Formula; Symmetry; System; Theory; Remark; Formation energy [eV atom⁻¹]; experiment
trigonal LuY; #164; superlattice with 4/4 periodicity; optB88-vdW; doubtful: it includes the strain energy of another functional's geometry; 0.01; -
orthorhombic InAgAu4; #65; -; DFT (r2SCAN); -; -0.11; -
monoclinic ordered Mg0.5Zn0.25Cd0.25S0.25Se0.75; #8; superlattice with 2/2 periodicity; DFT (PBEsol); -; -0.95; -
monoclinic Al2PtPdLaAg; #10; superlattice with 1/1 periodicity; hybrid DFT (HSE06); -; -0.90; -
CaPd2SnSi; I4mm; -; MACE-MPA-0 (machine-learned potential); -; -0.72; -
orthorhombic AlCu2B2; #65; -; DFT (r2SCAN); -; 0.20; -
cubic BiNi3; #221; -; DFT-LDA; -; 0.13; -
Zr2PtCo3Ge4; P-4m2; -; SCAN; doubtful: it includes the strain energy of another functional's geometry; -0.63; -
CoSi2; I4/mcm; -; RPA@r2SCAN; -; -0.19; CoSi2 (Fm-3m): formation enthalpy -102.9 kJ/mol
tetragonal MgSiAsP; #81; superlattice with 2/2 periodicity; PET-MAD-S 1.6 (machine-learned potential); -; -0.46; -
tetragonal CoNiZr4; #97; -; DFT-LDA; doubtful: it includes the strain energy of another functional's geometry; -0.29; -
triclinic Pd4Mn4Co2PtFe; #1; superlattice with 2/2 periodicity; hybrid DFT (HSE06); "not the ground state; doubtful: it includes the strain energy of another functional's geometry"; -0.31; -